DD-r2SCAN predicts that Cd on Hf's site in monoclinic HfO2 (space group P21/c) (net spin 0 μB at charge 0 and 1 μB at charge -1) (remark: a lower electronic state was found; one charge is never the lowest (negative U); one vibration describes it poorly; from an extrapolated curve; such values missed their lab check) has a S (q = -1, from the q = 0 geometry) of 150. rev-vdW-DF2 gives Si/Ti-terminated Ti5Si3(0001) with one Si atom 2.6 Å below the surface replaced by B (remark: this method missed its lab check on pure metals) a ΔE_sub (B from BH3(g) − 3/2 H2(g), Si to Si(s)) of 0.07 eV and an energy of segregation from the corresponding site 5.1 Å deep to this site (negative if favorable) of -0.03 eV. HSE06 on r2SCAN geometries gives an O atom (bonded to 1 In, 1 Ga and 2 Zn; 2.70 Å from the defect) at an O vacancy (charge +2; the missing O was bonded to 1 In, 1 Ga and 2 Zn; nearest metals In at 2.3 Å, Zn at 2.4 Å, Zn at 2.5 Å, Ga at 2.8 Å and Zn at 3.4 Å) in InGaZnO4 in a low-density amorphous state at 5.24 g/cm³ (remark: such values missed their lab check; a learned potential made the glass) a ¹⁷O C_Q of 4.57 MHz. scalar-relativistic r2SCAN gives the Ga–Y pair (neutral atoms, isolated) (most stable electronic state found within the spin-unrestricted approach) a total spin squared ⟨S²⟩ at an interatomic distance of 2.2 Å of 6.00 and a total spin squared ⟨S²⟩ at an interatomic distance of 2.4 Å of 2.68. scalar-relativistic CCSD(T) gives the Te–Ta pair (neutral atoms, isolated) (lowest electronic state found, relative to the separated-atom limit) (remark: not checked against measurements; lacks spin-orbit coupling, which matters here) an interaction energy at a separation of 1.1 Å of 192.8 eV, an interaction energy at a separation of 1.2 Å of 127.4 eV, an interaction energy at a separation of 1.3 Å of 84.46 eV, an interaction energy at a separation of 1.4 Å of 56.55 eV, an interaction energy at a separation of 1.5 Å of 36.93 eV and an interaction energy at a separation of 1.6 Å of 23.60 eV. ωB97X-D3(BJ) predicts that the TS for gas-phase protolytic ligand exchange between TiF4 and HN(CH3)2 forming Ti(N(CH3)2)F3 with release of HF (reaction path with 2S+1 = 1) has an absolute value of the imaginary frequency of 48 cm-1 and a Hirshfeld charge of the first reactant fragment of -0.20 e. HSE06 on r2SCAN geometries predicts that an O vacancy (charge +1; the missing O was bonded to 2 In and 1 Ga; nearest metals In at 1.9 Å, In at 2.1 Å, Ga at 2.3 Å, In at 3.3 Å and In at 3.7 Å) in amorphous In-Ga-Zn oxide (In:Ga:Zn = 3:1:2) (remark: not checked against measurements; a learned potential made the glass; it may ionize in a larger cell; this form is never the stable one in HSE06) has an rms width of the whole ESR spectrum from In, Ga and H hyperfine coupling of 211.1 mT, a standard deviation σ of the entire In, Ga and H hyperfine pattern in ESR after removing the nucleus with the largest contribution of 108.7 mT and a participation ratio P of the spin distribution (~170-atom cell, whole cell = 1) of 0.054. r2SCAN on r2SCAN+rVV10 geometries predicts that an N atom (in CH3N; bonded to C, and to 3 Ir of the surface) of the adsorbed product of the step NMe2* → NMe* + CH3* (earlier: NMe2 is adsorbed alone) on clean Ir(111) (areal coverage of 0.98 per square nanometer) (remark: the product may have lower forms) has an atoms-in-molecules (AIM) charge on N in the ground state of -0.96 e, a q_Bader(N) with the core hole (hole charge included) of -1.03 e and a screening electrons gained by the adsorbate with the core hole (Bader count, which overstates charge transfer) of 0.98.